Simulation summary

1. a-InGaZnO$_4$, In atom (bonded to 5 O; 2.22 Å from the defect) at an O vacancy (charge +2; the missing O was bonded to 1 In and 3 Zn; nearest metals Zn at 2.0 Å, In at 2.2 Å, Zn at 2.4 Å, Zn at 2.7 Å and Zn at 3.3 Å): r2SCAN (remark: not checked against measurements; a learned potential made the glass; includes a lasting rearrangement of the glass; without the cell's charged background, about 0.2 eV higher per unit of positive charge; with the core hole its sign may differ) initial-state contribution to the In 1s binding energy shift from the average over In atoms in the defect-free film 0.22 eV, initial-state In 1s core-level shift (CLS) from the same atom's binding energy in the pristine structure 0.30 eV